DFT results

Nb5Si3/3C-SiC(110) by r²SCAN → interface energy 2.51 J/m²
Pt/Ge(111) by r²SCAN → interface energy -2.09 J/m²
LaRh2/AlGaN2(0001) by r²SCAN → interface energy 1.04 J/m²
ScGe/AlN(0001) by r²SCAN → interface energy 1.81 J/m²
Ru2Si/Si(110), with Pd segregation by r²SCAN → interface energy -0.48 J/m²
HfIr3/AlN(0001) by r²SCAN → interface energy 2.23 J/m²
BaSi on Si(001), with segregated Cl by r²SCAN → interface energy -0.39 J/m²
Ir2P/Ga2AsSb(001) by r²SCAN → interface energy 0.90 J/m²
Ti3Pd5 on AlP(110) by r²SCAN → interface energy 0.47 J/m²
Gd5Si3/Si(100), with Sb segregation by r²SCAN → interface energy 0.00 J/m²
Ti3Ir on CdS(0001) by r²SCAN → interface energy -1.14 J/m²
Ti3Au/InP(100) by r²SCAN → interface energy -0.73 J/m²